Cs₂K₂NaLi₃Te₄ (#42)
functional: HSE
calculated band gap: 2.87 eV

K₂AcLaO₄ (#10)
functional: r²SCAN
calculated band gap: 3.93 eV

Mg6NPAs2 (Fm-3m)
functional: DD-r²SCANH
calculated band gap: 1.77 eV

Sc₂Y (#191)
functional: HSE
calculated band gap: 0.00 eV

AgZnInSe₃ (#1)
functional: HSE12s
calculated band gap: 1.09 eV

InAu2AsS4 (P1), at 4 GPa
functional: HISS
calculated band gap: 1.28 eV

Si₅C (#156)
functional: LAK
calculated band gap: 0.00 eV

V₃N (#182), fixed W₃N cell
functional: HSEsol
calculated band gap: 0.00 eV
lab value: unstrained V3N (phase not stated): band gap = 0 eV (metallic, no gap)

HfZr₂TiO₈ (#6), (001) biaxial strain, ε = +2%
functional: SCAN
calculated band gap: 3.75 eV

In₇P₂As₂Sb₃ (#160), +1.2% uniaxial strain parallel to [0001]
functional: r²SCAN
calculated band gap: 0.00 eV

chalcopyrite CuGaS₂
functional: HSE
calculated band gap: 2.15 eV
lab value: band gap = 2.38 eV (chalcopyrite, 298 K)

Sn₅S₂Se₂Te (#160), under biaxial strain of +2.4% in the (10-10) plane, other dimensions fixed
functional: HSE03
remark: doubtful: the cells may differ in a second way, such as a distortion that only some of them made, so their differences needn't come from the stated change
calculated band gap: 0.30 eV